Calculated properties

[r²SCAN with spin–orbit coupling] MgSnAsP [I2_12_12_1, no. 24], holes: highest power factor over relaxation time (with a coefficient of at least 100 microvolt per K, 300 K) = 11 ×10¹⁰ W/(m K² s)
[HSE06 with spin–orbit coupling] M'-YTaO4 [P2/c], electrons: Seebeck coefficient at 900 K (doping 1e+18 per cm³) = -769 μV/K, Seebeck coefficient at 900 K (doping 1e+19 per cm³) = -571 μV/K, Seebeck coefficient at 900 K (doping 1e+20 per cm³) = -374 μV/K, Seebeck coefficient at 900 K (doping 1e+21 per cm³) = -184 μV/K
[r²SCAN with spin–orbit coupling] Ba2AuSb [Fm-3m], electrons (remark: The undoped crystal's own electrons and holes change the coefficient by 10 μV/K or more up to 10¹⁹ per cm³ at 900 K, and the second set's often at heavier doping and lower temperature too. Those values hang on the gap, and on giving electrons and holes the same relaxation time. r2SCAN usually makes a gap too narrow. HSE06 gives these bands a gap of 0.90 eV): highest power factor over relaxation time (300 K) = 20 ×10¹⁰ W/(m K² s), highest power factor over relaxation time (600 K) = 56 ×10¹⁰ W/(m K² s), highest power factor over relaxation time (900 K) = 84 ×10¹⁰ W/(m K² s)
[r²SCAN+rVV10 and r²SCAN] Sr4Te3S [P2/c, no. 13]: strongest infrared line = 160 cm-1, strongest infrared line's intensity = 329 km/mol, total infrared intensity = 1721 km/mol, highest polar longitudinal frequency = 214 cm-1
[r2SCAN meta-GGA] CaGeSeO6 [P312, no. 149], 600 K: cubic forces at classical thermal displacements percent of harmonic = 16, four phonon percent of heat carrying phonons scattering = 6, tunnelling percent of conductivity = 6
[HSE06 with spin–orbit coupling] Mg6HfS8 [Fm-3m, no. 225], conduction electrons: highest power factor over relaxation time (300 K) = 25 ×10¹⁰ W/(m K² s), highest power factor over relaxation time (600 K) = 46 ×10¹⁰ W/(m K² s), highest power factor over relaxation time (900 K) = 61 ×10¹⁰ W/(m K² s)
[r²SCAN with spin–orbit coupling] Sr2LaSbO6 [P2_1/c, no. 14], conduction electrons: highest power factor over relaxation time (300 K) = 9.7 ×10¹⁰ W/(m K² s), highest power factor over relaxation time (600 K) = 29 ×10¹⁰ W/(m K² s), highest power factor over relaxation time (900 K) = 45 ×10¹⁰ W/(m K² s)
[r²SCAN+U] Co2(AsO4)Cl [P2_1/m, no. 11], 300 K: frequency below which heat is carried in 100 nm grains (50%) = 67 cm-1, frequency below which heat is carried in 100 nm grains (90%) = 183 cm-1
[r2SCAN meta-GGA] aurostibite (gold diantimonide): root mean square Fermi speed = 0.79 ×10⁶ m/s, coupling weighted logarithmic mean phonon energy = 8.4 meV, coupling weighted root mean square phonon energy = 11 meV, lambda times mean square phonon energy = 46 meV², phonon energy below which half of lambda lies = 7.4 meV, highest phonon energy = 20 meV
[r2SCAN meta-GGA] Sm2TiO5 [Pnma, no. 62], 600 K: cubic forces at classical thermal displacements percent of harmonic = 20, four phonon percent of heat carrying phonons scattering = 7, tunnelling percent of conductivity = 20
[r²SCAN+rVV10] Ag3VSe4 [P-43m, no. 215], 300 K: frequency below which heat is carried in 100 nm grains (50%) = 20 cm-1, frequency below which heat is carried in 100 nm grains (90%) = 52 cm-1
[r2SCAN meta-GGA] Cs2Al2Sb2O7 [P-3m1, no. 164], 300 K: lattice thermal conductivity = 2.6 W/(m K), isotopically pure lattice thermal conductivity = 2.6 W/(m K), lattice thermal conductivity in 100 nm grains = 2.0 W/(m K), lattice thermal diffusivity = 1.6 mm²/s, isochoric heat capacity = 1.62 MJ/(m³ K), heat capacity weighted anharmonic linewidth percent of frequency = 2.3